{"formula": "α-cristobalite SiO2(101) with 4.9 single silanols per nm²", "case": "N atom (in C4H13N2Si; bonded to 2 C and Si; accepting an H bond from O) of the adsorbed product of the step O-H* + SiH(NMe2)3 → O-SiH(NMe2)2* + HNMe2, coverage 0.61 per nm²", "xc": "r2SCAN on r2SCAN+rVV10 geometries", "remark": "the product may have lower forms", "atoms-in-molecules (AIM) charge on N in the ground state [e]": -1.51, "Bader charge on core-ionised N, counting the hole's positive charge [e]": -1.32, "Bader electrons gained by the adsorbate upon core-hole creation (overestimates the charge transfer)": 0.13}
{"formula": "CH₂C* dissociation into CH₂* and C* on the Si-terminated TaSi₂(101̄2) surface", "xc": "harmonic transition-state theory on optB88-vdW//rev-vdW-DF2", "remark": "the same calculation in rev-vdW-DF2 missed its lab check on barriers; the surface itself rearranges", "lg(k_rev/s⁻¹) at 300 °C, site-normalised, unit coverages": 7.6}
{"formula": "copper", "sg": "Fm3̄m", "case": "free-standing (110) nanofilm (thickness 2.28 nm), 18 atomic layers, 300 K, current along [001]", "xc": "DFT-r2SCAN", "remark": "not checked against measurements", "G_ball/W (ΔE_F = -0.2 eV) [G₀/nm]": 28.4, "G_ball/W (ΔE_F = -0.1 eV) [G₀/nm]": 28.4, "G_ball/W (ΔE_F = +0.1 eV) [G₀/nm]": 28.3, "G_ball/W (ΔE_F = +0.2 eV) [G₀/nm]": 28.3}
{"formula": "Si₃H₈* → SiH₃SiHSiH₃* + H* on the Si-terminated C54-TiSi₂(111) surface", "xc": "harmonic transition-state theory on optB88-vdW//rev-vdW-DF2", "remark": "the same calculation in rev-vdW-DF2 missed its lab check on barriers; it probably has a faster way to split", "lg(k_fwd/s⁻¹) at 200 °C": 13.0, "lg(k_fwd/s⁻¹) at 300 °C": 13.1, "lg(k_fwd/s⁻¹) at 400 °C": 13.1, "lg(k_rev/s⁻¹) at 300 °C, site-normalised, unit coverages": 8.5, "log10 of the reactive sticking probability at 300 °C": 0.0}
{"formula": "vacuum-separated HfO₂ (011) slab containing 12 cation planes and constructed from the non-centrosymmetric orthorhombic structure (space group Pca2_1)", "case": "polar axis c, with 1 × (F⁻ added on the positive face and O replaced by F on the negative face) per 37 Å² cell", "xc": "r2SCAN+rVV10", "remark": "not checked against measurements", "cation layer 7 effective coordination number (layers numbered from the +P face)": 6.8, "cation layer 8 effective coordination number (layers numbered from the +P face)": 6.8, "cation layer 9 effective coordination number (layers numbered from the +P face)": 6.8, "cation layer 10 effective coordination number (layers numbered from the +P face)": 6.7, "cation layer 11 effective coordination number (layers numbered from the +P face)": 6.8, "cation layer 12 effective coordination number (layers numbered from the +P face)": 5.3}
{"formula": "a-InGaZnO₄ (low density, 5.53 g/cc)", "case": "H atom (neighbours In at 1.81 Å (which has 4 O), Zn at 1.83 Å (4 O); nearest O at 2.47 and 2.67 Å) at an O vacancy holding two H (charge 0; as two H on metals; the missing O was bonded to 4 In; nearest metals In at 2.1 Å, In at 2.3 Å, In at 2.3 Å, In at 2.5 Å and Zn at 3.5 Å)", "xc": "DFT-r2SCAN", "remark": "such values missed their lab check, which had only other elements; a learned potential made the glass; the structure isn't a minimum in HSE06", "electric quadrupole coupling constant C_Q of the ²H nucleus [MHz]": 0.064, "EFG asymmetry parameter η": 0.12}
{"formula": "Ge(110) surface with all other sites capped by H", "case": "band of the bend of GeH bonded to three Ge (4 modes per cell) at the reacting site after the step SiH2Cl2(g) → SiHCl2* + H* (at two bonded surface atoms (bare Ge and bare Ge)), 1.4 nm² cell", "xc": "rev-vdW-DF2", "remark": "the product may have lower forms", "ω_harm (intensity-weighted mean) [cm-1]": 540}
{"formula": "gaseous AlCl3(AsH3)", "case": "name: (arsine)trichloroaluminium", "xc": "ωB97M-V//ωB97X-D3(BJ)", "added-electron orbital character not attributable to occupied free-atom shells (geometry-optimized anion) [%]": 10, "rms radius of the anion orbital holding the extra electron after geometry relaxation [Å]": 2.4}
{"formula": "CCO on O-precovered Rh(211) (5.6 O/nm²)", "case": "1.07 nm² cell", "xc": "r2SCAN+rVV10//rev-vdW-DF2", "remark": "the same calculation in rev-vdW-DF2 missed its lab check on clean surfaces; the search may have missed a lower arrangement of the layer; the slab's lower magnetic state isn't used", "reaction energy to form it from the gases CH₄, H₂O and H₂ [eV]": 3.17, "coverage-induced change in adsorption energy from the clean surface (positive if weaker) [eV]": 0.46}
{"formula": "gas-phase reaction AlH2(SH) → AlH + H2S", "xc": "CCSD(T)//PBE0-D3(BJ)", "remark": "not checked against measurements", "ΔH‡ (298 K), one step [kJ mol⁻¹]": 277.3}
{"formula": "gas-phase reaction [AlH2Et]2 → 2 AlH2Et", "xc": "ωB97M(2)//PBE0-D3(BJ)", "remark": "not checked against measurements", "reaction enthalpy for dissociation at 298 K [kJ mol⁻¹]": 143.9}
{"formula": "CCHCCHCHCC* dissociation into CHCCHCHCC* and C* on Ru(101̄1)", "xc": "r2SCAN+rVV10//rev-vdW-DF2", "remark": "not checked against measurements", "Δ_rE for separately adsorbed species [eV]": -0.74}
{"formula": "a-Si₃N₄ surface bearing 4.3 NH₂ groups and 4.3 NH groups per nm²", "case": "reaction N-H* + MoCl5 → N-MoCl4* + HCl at a full inhibitor layer of hexafluoroacetylacetone (enol) (bound by Hhfac + NH2* → C5HO2F6* + NH3; 1.7 per nm²), 1.16 nm² cell", "xc": "r2SCAN+rVV10", "remark": "one patch of a glass that a learned potential made; the slab has a lower form", "Bader partial charge on the reacting H atom in the transition-state structure [e]": 0.45, "Bader partial charge on the reacting Mo atom in the transition-state structure [e]": 2.10, "Bader partial charge on the reacting Cl atom in the transition-state structure [e]": -0.59}
{"formula": "chlorine–xenon neutral-atom pair in isolation", "case": "lowest electronic state found", "xc": "scalar-relativistic r2SCAN", "highest occupied molecular orbital energy at a separation of 0.6 Å [eV]": -3.82, "highest occupied molecular orbital energy at a separation of 0.7 Å [eV]": -3.79, "highest occupied molecular orbital energy at a separation of 0.8 Å [eV]": -2.82, "highest occupied molecular orbital energy at a separation of 0.9 Å [eV]": -4.46, "highest occupied molecular orbital energy at a separation of 1 Å [eV]": -3.01, "highest occupied molecular orbital energy at a separation of 1.1 Å [eV]": -1.97}
{"formula": "the gas-phase dissociative electron attachment e⁻ + CH3I → CH2I⁻ + H", "xc": "B2GP-PLYP-D3(BJ)//ωB97X-D3(BJ)", "remark": "not checked against measurements", "thermodynamic energy threshold E_thr at 0 K [eV]": 3.19}
{"formula": "amorphous In-Ga oxide (In:Ga = 3:1)", "case": "O atom (neighbours Ga at 1.84 Å (which has 4 O), In at 2.11 Å (5 O), In at 2.21 Å (6 O); 2.57 Å from the defect) at an O vacancy (charge 0; the missing O was bonded to 2 In and 2 Ga; nearest metals Ga at 1.8 Å, In at 1.9 Å, Ga at 2.2 Å, In at 2.7 Å and Ga at 3.3 Å)", "xc": "HSE06 on r2SCAN geometries", "remark": "such values missed their lab check; a learned potential made the glass; it may ionize in a larger cell", "¹⁷O quadrupolar coupling constant C_Q [MHz]": 5.46, "EFG asymmetry parameter η": 0.12}
{"formula": "Mo thermal ALD on Mo(110) with a CpMoH(CO)3–H₂ pulse sequence", "case": "doses: 10 Pa for 2 s then 100 Pa for 10 s, with 5 s purges", "xc": "a mean-field microkinetic model on optB88-vdW//rev-vdW-DF2 (worse than guessing on published processes)", "remark": "this model missed its lab check; the model has no sink for the precursor's carbon, so any that stays limits growth; no growth of Mo, with solid C favoured; that may be false, as this functional puts deposition too far uphill; not yet steady", "net Mo GPC at 400 °C [atoms/nm²]": 0.0077}
{"formula": "zinc-blende indium(III) arsenide", "sg": "F4̄3m", "case": "arsenic monovacancy (V_As), charge +1, no free-carrier scattering, 1e20 defects/cm³", "xc": "PBEsol (partly with r2SCAN force constants) + T-matrix and Boltzmann transport", "remark": "the same calculation in r2SCAN missed its lab check on dopants that give free carriers; the defect's scattering is probably a little low; the host's gap nearly or wholly closes in this functional; a lower structure may have been missed; this charge state may not be the stable one", "lattice thermal conductivity κ_L at 200 K [W/m·K]": 9.19, "lattice thermal conductivity κ_L at 400 K [W/m·K]": 5.58, "lattice thermal conductivity κ_L at 600 K [W/m·K]": 4.04}
{"formula": "Al(CH3)2Cl on mono-Cl-terminated Si(100)-2×1 (one Cl per dimer atom)", "case": "coverage 0.85 per nm², intact", "xc": "r2SCAN+rVV10", "remark": "not checked against measurements; at best metastable, as a reacted form is lower in r2SCAN+rVV10", "adsorption energy relative to ½ [AlMe2Cl]2 [eV]": 0.32}
{"formula": "near-interfacial V_O defect containing 2 added H atoms, a-Al₂O₃ on a-InGaZnO₄", "case": "0.2 Å into the amorphous InGaZnO4 from interface 1", "xc": "HISS", "remark": "one site in one model; shallow levels aren't counted; the passivant doesn't stay bonded at the defect; its depth differs with its charge", "most stable defect charge state with the Fermi energy at the amorphous InGaZnO₄ valence-band edge [e]": 4, "stable charge state with the Fermi level at the conduction band minimum of a-InGaZnO₄ [e]": 2}
{"formula": "polar orthorhombic (Pca2_1) HfO₂, V on 12.5% of cation sites, compensating cation vacancies on 3.12% of cation sites", "case": "stress-free, one quasi-random Hf27V4O64 cell, uniform polarization reversal with oxygen crossing the cation planes, through Pbcm", "xc": "HSE06 on r2SCAN+rVV10 geometries", "remark": "not checked against measurements", "switching barrier E_b [meV per formula unit]": 193.1}
{"formula": "Zr₃Al", "sg": "Pm3̄m", "case": "Zrᵢ", "xc": "PBEsol + dilute-defect thermodynamics", "remark": "not checked against measurements; a host atom left its site as it relaxed", "effective E_f of the defect in stoichiometric material at low T [eV]": 4.46}
{"formula": "adsorbed CO on the hydroxylated (1̄11) surface of monoclinic ZrO₂, with 4.5 bridging OH groups per nm²", "case": "coverage 0.75 per nm², intact", "xc": "rev-vdW-DF2//r2SCAN+rVV10", "remark": "not checked against measurements", "adsorption energy (negative if bound) [eV]": -0.44}
{"formula": "gas-phase dissociative ionization e⁻ + HfMeCl2 → HfCl2 + CH3⁺ + 2 e⁻", "xc": "ωB97M-V//ωB97X-D3(BJ)", "remark": "not checked against measurements", "thermodynamic energy threshold E_thr at 0 K [eV]": 12.77}
{"formula": "HfO2/SiO2 on Si(110)", "case": "Si atom (bonded to 4 O at 1.61 to 1.64 Å; 1.0 Å into the amorphous SiO2 from the SiO2/HfO2 interface nearest the channel's lower face) in a stack", "xc": "HSE06 ΔSCF", "remark": "atoms' shifts narrowly missed their lab check; one small model of the interface; the frozen core made Si's shifts 12% too large in test molecules; includes this model's interface dipole", "Si 2p binding energy shift relative to the average inside the Si layer [eV]": 3.13}
{"formula": "corundum (aluminum oxide)", "case": "Hf_Al, charge +1, no free-carrier scattering, 1e20 defects/cm³", "xc": "PBEsol (partly with r2SCAN force constants) + T-matrix and Boltzmann transport", "remark": "the same calculation in r2SCAN missed its lab check on dopants that give free carriers; the defect's scattering is probably a little low", "average phonon-defect scattering rate at 2 THz due to force-constant changes only [ns⁻¹]": 0.33, "average phonon-defect scattering rate at 3 THz due to force-constant changes only [ns⁻¹]": 1.9, "average phonon-defect scattering rate at 4 THz due to force-constant changes only [ns⁻¹]": 7.4, "average phonon-defect scattering rate at 6 THz due to force-constant changes only [ns⁻¹]": 100, "average phonon-defect scattering rate at 8 THz due to force-constant changes only [ns⁻¹]": 110, "average phonon-defect scattering rate at 12 THz due to force-constant changes only [ns⁻¹]": 110}
{"formula": "N in place of O at the 180° domain wall on (100) in polar orthorhombic (Pca21) HfO2", "case": "with the tetragonal pattern reversed and the polar layers in register, charge -1, defect at (0.25, 0.25, 0.25) of the non-polar parent's cell, 4-fold O site, one defect per 51 Å² of wall, wall moving with oxygen crossing the cation plane", "xc": "PBEsol on r2SCAN+rVV10 geometries", "remark": "not checked against measurements; uncorrected for its images' field, which can attract the wall", "energy barrier for the domain wall to step through the defect in the easier direction [eV]": 0.057, "migration barrier for the domain-wall step through the defect, harder direction [eV]": 0.190, "overall activation energy for the domain wall to cross the defect, easier direction [eV]": 0.249, "overall migration barrier of the domain wall past the defect in the harder direction [eV]": 0.250}
{"formula": "HfO₂ (polar orthorhombic Pca2₁) doped with Sc on 6.25% of the cation sublattice and charge-balanced by vacancies on 1.56% of O sites", "case": "stress-free, one quasi-random Hf30Sc2O63 cell", "xc": "r2SCAN+rVV10", "effective coordination number of Sc": 6.2, "average first-shell bond length of Sc [Å]": 2.135, "effective coordination number of Hf": 6.7, "average first-shell bond length of Hf [Å]": 2.128, "effective coordination number of O": 3.4, "average first-shell bond length of O [Å]": 2.127}
{"formula": "monolayer SnS₂ on monolayer GaSe in antiparallel AbbA BaC stacking", "case": "sites lettered from the bottom, anions in capitals, strained to a common lattice", "xc": "rev-vdW-DF2", "remark": "not checked against measurements", "calculated bandgap energy [eV]": 0.54}
{"formula": "one N atom replacing one O atom in a-Ga₂O₃", "case": "at an O site originally bonded to Ga at 1.83 Å, Ga at 1.90 Å, Ga at 1.93 Å", "xc": "DFT-r2SCAN", "remark": "a learned potential made the glass; not checked against measurements, and a related check on crystals missed; the RPA puts such levels lower in energy; one site in one model", "transition level ε(+1/-1) measured down from the CBM [eV]": 1.34}
{"formula": "individual Ar atom on a suspended, defect-free single-layer h-BN membrane", "xc": "RPBE-D3(0) on r2SCAN+rVV10 geometries", "remark": "r2SCAN+rVV10 missed its lab check on the few such cases measured", "E_ads (physisorption, negative = bound) [eV]": -0.081}
{"formula": "Ir", "sg": "Fm-3m", "case": "V on Ir's site at the 1/2⟨110⟩ 60° dislocation, Burgers vector 1/2⟨110⟩, line along ⟨110⟩, glide plane (111), one defect per 8.1 Å of line", "xc": "r2SCAN on PBEsol geometries", "remark": "this method missed its lab check in other metals", "defect–dislocation binding energy, positive for attraction [eV]": 0.22}